crystal & space group & system & functional & surface energy [J/m²] \\
\hline
ordered Ta$_{1.5}$Nb$_{0.5}$Si (110) surface & Cmmm, No. 65 & - & DFT (PBEsol) & 2.7 \\
ordered Mg$_{0.5}$Zn$_{0.5}$Pd (213) surface & I4/mmm, No. 139 & - & r2SCAN meta-GGA & 1.4 \\
KCuPtS$_3$ (021) surface & Cmcm, No. 63 & - & r2SCAN meta-GGA & 0.3 \\
TaOBr$_3$ (tantalum oxytribromide) & C2/m, No. 12 & (001) surface & r²SCAN+rVV10 & 0.1 \\